Computed values

According to r2SCAN+rVV10, a surface Mo atom (bonded to 10 Mo, and to Si of the adsorbate; level with the adsorbate-free surface's top heavy atom; one of 2 alike) beside reacted SiH3 (split into SiH (on Mo) and 2 × H (on Mo)) on pristine molybdenum (110) substrate (coverage 0.89 per nm²) (remark: other products may be lower) has a shortest bond length Mo-Mo of 2.66 Å, a longest bond length Mo-Mo of 3.28 Å and a bond length Mo-Si (to the adsorbate) of 2.44 Å.